{"compound": "amorphous phase of InGaZnO4 (270 K/ps quench)", "system": "Ga atom (bonded to 4 O; 2.58 Å from the defect) at interstitial H (charge -1; as a hydroxyl; nearest metals Zn at 2.5 Å, Ga at 2.6 Å, Zn at 2.6 Å, Ga at 2.8 Å and In at 2.8 Å)", "method": "r²SCAN", "remark": "such values missed their lab check; a learned potential made the glass; it may ionize in a larger cell; metals trap two of the electrons, and in HSE06 such forms are almost never as stable as charge +1", "⁷¹Ga C_Q [MHz]": -18.9, "quadrupolar asymmetry": 0.44}